Task: estimate the r2SCAN result for Sc6RhAs2 (P-62m).
Answer: reflectance at a wavelength of 450 nm 34 %, reflectance at a wavelength of 550 nm 34 %, reflectance at a wavelength of 633 nm 46 % and reflectance at a wavelength of 650 nm 47 %

Task: estimate the r2SCAN+rVV10 result for lanthanum phosphide (LaP) (P63/mmc).
Answer: reflectance at a wavelength of 450 nm 35 %, reflectance at a wavelength of 550 nm 33 %, reflectance at a wavelength of 633 nm 32 % and reflectance at a wavelength of 650 nm 31 %

Task: estimate the r2SCAN result for FeZn (Pmma).
Answer: reflectance at a wavelength of 450 nm 51 %, reflectance at a wavelength of 550 nm 58 %, reflectance at a wavelength of 633 nm 57 % and reflectance at a wavelength of 650 nm 55 %

Task: estimate the r2SCAN result for intermetallic Pt5Cu6Zn (Immm).
Answer: reflectance at a wavelength of 450 nm 59 %, reflectance at a wavelength of 550 nm 63 %, reflectance at a wavelength of 633 nm 63 % and reflectance at a wavelength of 650 nm 63 %

Q: What does r2SCAN give for calcium rhodium oxide (Ca2Rh2O7) (Fd-3m)?
A: The reflectance at a wavelength of 450 nm is 22 %, the reflectance at a wavelength of 550 nm is 12 %, the reflectance at a wavelength of 633 nm is 15 % and the reflectance at a wavelength of 650 nm is 17 %.

Q: What does r2SCAN give for CaAu10Zn2 (Fmmm)?
A: The reflectance at a wavelength of 450 nm is 56 %, the reflectance at a wavelength of 550 nm is 71 %, the reflectance at a wavelength of 633 nm is 77 % and the reflectance at a wavelength of 650 nm is 78 %.

Q: What does r2SCAN give for CaV2As2 (I4/mmm)?
A: The reflectance at a wavelength of 450 nm is 42 %, the reflectance at a wavelength of 550 nm is 39 %, the reflectance at a wavelength of 633 nm is 40 % and the reflectance at a wavelength of 650 nm is 41 %.

Task: estimate the r2SCAN result for yttrium nickel phosphide (YNi4P2) (R-3m).
Answer: reflectance at a wavelength of 450 nm 39 %, reflectance at a wavelength of 550 nm 46 %, reflectance at a wavelength of 633 nm 51 % and reflectance at a wavelength of 650 nm 52 %

Task: estimate the r2SCAN result for LaNbRu2 (P4/mmm).
Answer: reflectance at a wavelength of 450 nm 53 %, reflectance at a wavelength of 550 nm 57 %, reflectance at a wavelength of 633 nm 58 % and reflectance at a wavelength of 650 nm 60 %

Q: What does r2SCAN give for lanthanum tin antimonide (La6SnSb) (P4/mmm)?
A: The reflectance at a wavelength of 450 nm is 43 %, the reflectance at a wavelength of 550 nm is 59 %, the reflectance at a wavelength of 633 nm is 66 % and the reflectance at a wavelength of 650 nm is 64 %.

Q: What does r2SCAN give for pyrochlore Gd2Ir2O7?
A: The reflectance at a wavelength of 450 nm is 20 %, the reflectance at a wavelength of 550 nm is 16 %, the reflectance at a wavelength of 633 nm is 12 % and the reflectance at a wavelength of 650 nm is 11 %.

Task: estimate the r2SCAN result for scandium nickel carbide (Sc4Ni13C4) (Cmmm).
Answer: reflectance at a wavelength of 450 nm 49 %, reflectance at a wavelength of 550 nm 53 %, reflectance at a wavelength of 633 nm 56 % and reflectance at a wavelength of 650 nm 56 %

Q: What does r2SCAN give for intermetallic Ca4Mg3 (P6/mmm)?
A: The reflectance at a wavelength of 450 nm is 72 %, the reflectance at a wavelength of 550 nm is 79 %, the reflectance at a wavelength of 633 nm is 85 % and the reflectance at a wavelength of 650 nm is 86 %.

Q: What does r2SCAN give for Ca2Pd4ZnSi3 (P-4m2)?
A: The reflectance at a wavelength of 450 nm is 57 %, the reflectance at a wavelength of 550 nm is 63 %, the reflectance at a wavelength of 633 nm is 68 % and the reflectance at a wavelength of 650 nm is 68 %.

Q: What does r2SCAN give for intermetallic Sc5Au3 (P63/mcm)?
A: The reflectance at a wavelength of 450 nm is 43 %, the reflectance at a wavelength of 550 nm is 48 %, the reflectance at a wavelength of 633 nm is 55 % and the reflectance at a wavelength of 650 nm is 54 %.

Q: What does r2SCAN give for hafnium aluminum carbide (Hf3Al3C) (Fd-3m)?
A: The reflectance at a wavelength of 450 nm is 50 %, the reflectance at a wavelength of 550 nm is 48 %, the reflectance at a wavelength of 633 nm is 45 % and the reflectance at a wavelength of 650 nm is 45 %.

Q: What does r2SCAN give for LaMo2B6 (Immm)?
A: The reflectance at a wavelength of 450 nm is 44 %, the reflectance at a wavelength of 550 nm is 50 %, the reflectance at a wavelength of 633 nm is 54 % and the reflectance at a wavelength of 650 nm is 56 %.

Task: estimate the r2SCAN result for intermetallic CaCu9In2 (R-3m).
Answer: reflectance at a wavelength of 450 nm 61 %, reflectance at a wavelength of 550 nm 67 %, reflectance at a wavelength of 633 nm 71 % and reflectance at a wavelength of 650 nm 72 %

Task: estimate the r2SCAN result for tantalum niobium silicide (Ta2Nb4Si5) (Ibam).
Answer: reflectance at a wavelength of 450 nm 50 %, reflectance at a wavelength of 550 nm 48 %, reflectance at a wavelength of 633 nm 50 % and reflectance at a wavelength of 650 nm 51 %

Q: What does r2SCAN+rVV10 give for intermetallic Sr2RhPdBi4 (Amm2)?
A: The reflectance at a wavelength of 450 nm is 41 %, the reflectance at a wavelength of 550 nm is 46 %, the reflectance at a wavelength of 633 nm is 52 % and the reflectance at a wavelength of 650 nm is 53 %.

Q: What does r2SCAN give for intermetallic ScNiRhGa (F-43m)?
A: The reflectance at a wavelength of 450 nm is 42 %, the reflectance at a wavelength of 550 nm is 42 %, the reflectance at a wavelength of 633 nm is 46 % and the reflectance at a wavelength of 650 nm is 48 %.

Task: estimate the r2SCAN result for intermetallic Zr3NbAl8 (R3m).
Answer: reflectance at a wavelength of 450 nm 53 %, reflectance at a wavelength of 550 nm 53 %, reflectance at a wavelength of 633 nm 57 % and reflectance at a wavelength of 650 nm 57 %

Q: What does r2SCAN give for intermetallic Mg8RhBi2 (C2/m)?
A: The reflectance at a wavelength of 450 nm is 58 %, the reflectance at a wavelength of 550 nm is 59 %, the reflectance at a wavelength of 633 nm is 56 % and the reflectance at a wavelength of 650 nm is 55 %.

Task: estimate the r2SCAN result for tungsten iridium platinum boride (W2Ir2PtB5) (Imm2).
Answer: reflectance at a wavelength of 450 nm 50 %, reflectance at a wavelength of 550 nm 47 %, reflectance at a wavelength of 633 nm 54 % and reflectance at a wavelength of 650 nm 55 %

Task: estimate the r2SCAN result for yttrium nickel aluminum silicide (Y3NiAl3Si2) (P-62m).
Answer: reflectance at a wavelength of 450 nm 49 %, reflectance at a wavelength of 550 nm 50 %, reflectance at a wavelength of 633 nm 49 % and reflectance at a wavelength of 650 nm 50 %

Task: estimate the r2SCAN result for intermetallic TaVAl2 (I4/mmm).
Answer: reflectance at a wavelength of 450 nm 48 %, reflectance at a wavelength of 550 nm 51 %, reflectance at a wavelength of 633 nm 60 % and reflectance at a wavelength of 650 nm 61 %

Q: What does r2SCAN give for intermetallic CaRh2Bi2 (P21/m)?
A: The reflectance at a wavelength of 450 nm is 38 %, the reflectance at a wavelength of 550 nm is 50 %, the reflectance at a wavelength of 633 nm is 57 % and the reflectance at a wavelength of 650 nm is 58 %.

Q: What does r2SCAN+rVV10 give for barium lanthanum palladium antimonide (BaLaPd2Sb2) (P-3m1)?
A: The reflectance at a wavelength of 450 nm is 30 %, the reflectance at a wavelength of 550 nm is 37 %, the reflectance at a wavelength of 633 nm is 47 % and the reflectance at a wavelength of 650 nm is 47 %.

Q: What does r2SCAN give for intermetallic Ca2Mg5Ag5 (Pmmm)?
A: The reflectance at a wavelength of 450 nm is 71 %, the reflectance at a wavelength of 550 nm is 76 %, the reflectance at a wavelength of 633 nm is 82 % and the reflectance at a wavelength of 650 nm is 84 %.

Task: estimate the r2SCAN result for intermetallic Mg6ZnGa5 (Cmmm).
Answer: reflectance at a wavelength of 450 nm 79 %, reflectance at a wavelength of 550 nm 69 %, reflectance at a wavelength of 633 nm 74 % and reflectance at a wavelength of 650 nm 72 %

Task: estimate the r2SCAN result for intermetallic La5RuSn2 (Pbam).
Answer: reflectance at a wavelength of 450 nm 51 %, reflectance at a wavelength of 550 nm 48 %, reflectance at a wavelength of 633 nm 48 % and reflectance at a wavelength of 650 nm 48 %

Q: What does r2SCAN give for Ni3Co3Se8 (R-3m)?
A: The reflectance at a wavelength of 450 nm is 49 %, the reflectance at a wavelength of 550 nm is 53 %, the reflectance at a wavelength of 633 nm is 52 % and the reflectance at a wavelength of 650 nm is 52 %.